Computed values

PBEsol on rescaled r2SCAN geometries gives F trapped at a vacancy of Al in NbAl3 in I4/mmm (the lowest of the inequivalent Al sites, F next to 1 Al and 2 Nb) (remark: not checked against measurements) an interstitial F–vacancy binding energy without zero-point correction (positive = attractive) of 1.51 eV and a zero-point-corrected vacancy binding energy E_bind of interstitial F (ZPE from r2SCAN, positive when binding is favorable) of 1.52 eV.
r²SCAN predicts that F at a vacancy trap on the Zr sublattice of ZrN in Fm-3m (F next to 3 Zr and 4 N) (remark: not checked against measurements) has an interstitial F–vacancy binding energy without zero-point correction (positive = attractive) of 1.40 eV and an interstitial F–vacancy binding energy including zero-point energy (positive = attractive) of 1.42 eV.
r2SCAN+rVV10 on rescaled r2SCAN geometries predicts that vacancy-trapped fluorine in Cu in Fm-3m (F next to 12 Cu) (remark: not checked against measurements; it has a very soft mode at the vacancy, so its vibrations are rough) has a zero-point-corrected vacancy binding energy E_bind of interstitial F (ZPE from r2SCAN, positive when binding is favorable) of 2.28 eV.
RPBE on rescaled r2SCAN geometries predicts that F at a vacancy trap on the Hf sublattice of HfN in Fm-3m (F next to 3 Hf and 4 N) (remark: not checked against measurements) has an interstitial F–vacancy binding energy without zero-point correction (positive = attractive) of 1.51 eV and a zero-point-corrected vacancy binding energy E_bind of interstitial F (ZPE from r2SCAN, positive when binding is favorable) of 1.54 eV.
PBEsol on rescaled r2SCAN geometries predicts that F at a vacancy trap on the Al sublattice of AuAl2 in Fm-3m (F next to 1 Al) (remark: not checked against measurements; it has a very soft mode at the vacancy, so its vibrations are rough) has a zero-point-corrected vacancy binding energy E_bind of interstitial F (ZPE from r2SCAN, positive when binding is favorable) of 0.90 eV.
r²SCAN predicts that vacancy-trapped fluorine in Ir in Fm-3m (F next to 9 Ir) (remark: not checked against measurements) has an interstitial F–vacancy binding energy without zero-point correction (positive = attractive) of 3.97 eV and an interstitial F–vacancy binding energy including zero-point energy (positive = attractive) of 4.02 eV.
r²SCAN predicts that vacancy-trapped fluorine in Ag in Fm-3m (F next to 12 Ag) (remark: not checked against measurements) has an interstitial F–vacancy binding energy without zero-point correction (positive = attractive) of 1.27 eV.
RPBE on rescaled r2SCAN geometries gives F at a vacancy trap on the Ta sublattice of TaSi2 in P6_222 (F next to 2 Si) (remark: not checked against measurements) an interstitial F–vacancy binding energy without zero-point correction (positive = attractive) of 2.34 eV and a zero-point-corrected vacancy binding energy E_bind of interstitial F (ZPE from r2SCAN, positive when binding is favorable) of 2.37 eV.
r²SCAN predicts that F at a vacancy trap on the Al sublattice of PtAl2 in Fm-3m (F next to 2 Al, one Pt atom moved from its own site to a site of Al) (remark: not checked against measurements; a lower, broken-up form of the interstitial isn't counted) has an interstitial F–vacancy binding energy without zero-point correction (positive = attractive) of 0.97 eV and an interstitial F–vacancy binding energy including zero-point energy (positive = attractive) of 0.98 eV.
PBEsol on rescaled r2SCAN geometries predicts that vacancy-trapped fluorine in Al in Fm-3m (F next to 3 Al) (remark: not checked against measurements) has an interstitial F–vacancy binding energy without zero-point correction (positive = attractive) of 0.95 eV and a zero-point-corrected vacancy binding energy E_bind of interstitial F (ZPE from r2SCAN, positive when binding is favorable) of 0.94 eV.
PBEsol on rescaled r2SCAN geometries gives F at a vacancy trap on the Si sublattice of TiSi2 in Fddd (F next to 2 Ti and 1 Si) (remark: not checked against measurements) an interstitial F–vacancy binding energy without zero-point correction (positive = attractive) of 3.13 eV and a zero-point-corrected vacancy binding energy E_bind of interstitial F (ZPE from r2SCAN, positive when binding is favorable) of 3.13 eV.
PBEsol on rescaled r2SCAN geometries gives F at a vacancy trap on the Ti sublattice of Ti2N in P4_2/mnm (F next to 5 Ti and 2 N) (remark: not checked against measurements) an interstitial F–vacancy binding energy without zero-point correction (positive = attractive) of 1.35 eV and a zero-point-corrected vacancy binding energy E_bind of interstitial F (ZPE from r2SCAN, positive when binding is favorable) of 1.36 eV.
r²SCAN predicts that F at a vacancy trap on the Al sublattice of IrAl in Pm-3m (F next to 8 Ir and 6 Al) (remark: not checked against measurements; the real crystal is probably full of vacancies, unlike this ideal one) has an interstitial F–vacancy binding energy without zero-point correction (positive = attractive) of 1.91 eV and an interstitial F–vacancy binding energy including zero-point energy (positive = attractive) of 1.94 eV.
r2SCAN+rVV10 on rescaled r2SCAN geometries predicts that F trapped at a vacancy of Ta in TaC in Fm-3m (F next to 5 Ta and 7 C, host C displaced off the lattice sites) (remark: not checked against measurements) has an interstitial F–vacancy binding energy without zero-point correction (positive = attractive) of 2.93 eV and a zero-point-corrected vacancy binding energy E_bind of interstitial F (ZPE from r2SCAN, positive when binding is favorable) of 2.95 eV.
RPBE on rescaled r2SCAN geometries predicts that F trapped at a vacancy of Mo in Mo3Si in Pm-3n (F next to 3 Mo and 3 Si) (remark: not checked against measurements) has an interstitial F–vacancy binding energy without zero-point correction (positive = attractive) of 3.24 eV and a zero-point-corrected vacancy binding energy E_bind of interstitial F (ZPE from r2SCAN, positive when binding is favorable) of 3.27 eV.